First-principles data

| formula | space group | theory | surface energy by the RPA [J/m²] |
|---|---|---|---|
| TaCuGa2 | P4/mmm | RPA on RPBE's orbitals, for r2SCAN's lowest face | 1.83 |
| RuH | Fm-3m | RPA on RPBE's orbitals, for r2SCAN's lowest face | 2.05 |
| trigonal Mg<sub>2</sub>ZnO<sub>3</sub> | P-3m1 | RPA on RPBE's orbitals, for r2SCAN's lowest face | 0.97 |
| orthorhombic SrPd | Cmcm | RPA on RPBE's orbitals, for r2SCAN's lowest face | 0.55 |
| CrB-type YSi | Cmcm | RPA on RPBE's orbitals, for r2SCAN's lowest face | 1.31 |
| hexagonal YGa<sub>2</sub> | P6/mmm | RPA on RPBE's orbitals, for r2SCAN+rVV10's lowest face | 1.32 |
| LaCu2Ga3 | P6/mmm | RPA on RPBE's orbitals, for r2SCAN's lowest face | 1.19 |
| NaLi2Sb | Fm-3m | RPA on RPBE's orbitals, for r2SCAN+rVV10's lowest face | 0.53 |
| tetragonal CaZrSb | I4/mmm | RPA on RPBE's orbitals, for r2SCAN's lowest face | 0.58 |
| ZrZn2Ga | P4/mmm | RPA on RPBE's orbitals, for r2SCAN's lowest face | 1.73 |
| tetragonal ReAl | P4/nmm | RPA on RPBE's orbitals, for r2SCAN's lowest face | 1.96 |
| cubic MgRu<sub>2</sub>Sb | Fm-3m | RPA on RPBE's orbitals, for r2SCAN+rVV10's lowest face | 1.88 |
| rock salt ZrN | - | RPA on RPBE's orbitals, for r2SCAN's lowest face | 1.87 |
| TiZnGa2 | P4/mmm | RPA on RPBE's orbitals, for r2SCAN+rVV10's lowest face | 1.39 |
| cubic PaP | Fm-3m | RPA on RPBE's orbitals, for r2SCAN's lowest face | 1.61 |
| TaZn2Al | P4/mmm | RPA on RPBE's orbitals, for r2SCAN's lowest face | 2.00 |
| delafossite CuAlO<sub>2</sub> | R-3m | RPA on RPBE's orbitals, for r2SCAN's lowest face | 1.07 |
| Er2RhAl4Ge2 | I4/mmm | RPA on RPBE's orbitals, for r2SCAN's lowest face | 1.22 |
| tetragonal CaNi<sub>2</sub>As<sub>2</sub> | I4/mmm | RPA on RPBE's orbitals, for r2SCAN+rVV10's lowest face | 0.84 |
| 2H-GaAs | - | RPA on RPBE's orbitals, for r2SCAN+rVV10's lowest face | 0.76 |
| tetragonal TcCuAl<sub>2</sub> | P4/mmm | RPA on RPBE's orbitals, for r2SCAN's lowest face | 1.91 |
| rhombohedral YScO<sub>2</sub> | R-3m | RPA on RPBE's orbitals, for r2SCAN's lowest face | 1.00 |
| B2 RuGa | Pm-3m | RPA on RPBE's orbitals, for r2SCAN's lowest face | 2.16 |
| galena (PbS) | - | RPA on RPBE's orbitals, for r2SCAN's lowest face | 0.41 |